Computed values

PBEsol run on ordered Sc0.5In0.5YN2 [#12] finished: transverse sound velocity vt of the polycrystalline aggregate = 4.166 km s⁻¹, θD^el = 584.5 K
PBEsol run on Fe3GaAl2 [#123] finished: transverse sound velocity vt of the polycrystalline aggregate = 3.856 km s⁻¹, θD^el = 565.3 K
PET-OMAD-S (machine-learned potential) run on Hf3SnS8 [#3] finished: transverse sound velocity vt of the polycrystalline aggregate = 2.547 km s⁻¹, θD^el = 304.5 K
rVV10 run on Eu2CuZn [#160] finished: transverse sound velocity vt of the polycrystalline aggregate = 1.226 km s⁻¹, θD^el = 134.6 K
PBEsol run on Ba2SrIn2P4 [#12] finished: transverse sound velocity vt of the polycrystalline aggregate = 2.245 km s⁻¹, θD^el = 247.4 K
PET-MAD-S 1.6+D3(BJ) (machine-learned potential) run on Li2CaMgBr5Cl [P1] finished: transverse sound velocity vt of the polycrystalline aggregate = 2.089 km s⁻¹, θD^el = 238.0 K
PET-OMAD-S (machine-learned potential) run on SnPb [#123] finished: transverse sound velocity vt of the polycrystalline aggregate = 0.979 km s⁻¹, θD^el = 108.6 K
PBEsol run on ordered In0.2Al0.8P [#82] finished: transverse sound velocity vt of the polycrystalline aggregate = 3.817 km s⁻¹, θD^el = 456.6 K
PBEsol run on NaHgBiS4 [#82] (remark: doubtful: two programs disagree under PBEsol) finished: transverse sound velocity vt of the polycrystalline aggregate = 0.638 km s⁻¹, θD^el = 69.91 K
SevenNet-l3i5 (machine-learned potential) run on Ag4SiGeSeS5 [Cm] finished: transverse sound velocity vt of the polycrystalline aggregate = 1.617 km s⁻¹, θD^el = 190.7 K
PBEsol run on V4Ir6AlIn [I4/mmm] finished: transverse sound velocity vt of the polycrystalline aggregate = 2.899 km s⁻¹, θD^el = 399.8 K
PET-OMat-S (machine-learned potential) run on Ti3Mn3IrRh2Sn3 [Imm2] finished: transverse sound velocity vt of the polycrystalline aggregate = 3.093 km s⁻¹, θD^el = 415.8 K
MACE-MPA-0 (machine-learned potential) run on K2AuBr2Cl2 [#65] finished: transverse sound velocity vt of the polycrystalline aggregate = 1.284 km s⁻¹, θD^el = 131.9 K
PET-OMat-S (machine-learned potential) run on ordered CdSi0.5Ge0.5PBi [#5] finished: transverse sound velocity vt of the polycrystalline aggregate = 1.734 km s⁻¹, θD^el = 189.7 K
PBEsol run on MgCu2InGaS5 [Cm] finished: transverse sound velocity vt of the polycrystalline aggregate = 2.551 km s⁻¹, θD^el = 313.9 K
PET-OMAD-S (machine-learned potential) run on CaMg3AsSe2Cl [#71] finished: transverse sound velocity vt of the polycrystalline aggregate = 2.989 km s⁻¹, θD^el = 353.4 K
PBEsol run on ordered Mg0.2Cd0.8S0.2Se0.8 [#44] finished: transverse sound velocity vt of the polycrystalline aggregate = 1.764 km s⁻¹, θD^el = 197.3 K
PBEsol run on Ga2Al5P7 [#44] finished: transverse sound velocity vt of the polycrystalline aggregate = 4.078 km s⁻¹, θD^el = 494.6 K
PET-OMat-S (machine-learned potential) run on ordered Ta2W0.5Mo0.5 [#38] finished: transverse sound velocity vt of the polycrystalline aggregate = 1.856 km s⁻¹, θD^el = 240.8 K
PBEsol run on InGa5NPSb4 [Pmm2] finished: transverse sound velocity vt of the polycrystalline aggregate = 2.438 km s⁻¹, θD^el = 278.9 K
PBEsol run on Al3As2Sb [P3m1] finished: transverse sound velocity vt of the polycrystalline aggregate = 2.931 km s⁻¹, θD^el = 332.6 K
PET-OMat-S (machine-learned potential) run on ZnInGaSnN4 [#6] finished: transverse sound velocity vt of the polycrystalline aggregate = 3.279 km s⁻¹, θD^el = 451.9 K
Stillinger-Weber (force field) run on Cd3Hg3Se2TeS3 [Cm] finished: transverse sound velocity vt of the polycrystalline aggregate = 1.956 km s⁻¹, θD^el = 216.2 K
PET-OMAD-S (machine-learned potential) run on Ba2CaSi6 [#148] finished: transverse sound velocity vt of the polycrystalline aggregate = 3.005 km s⁻¹, θD^el = 346.6 K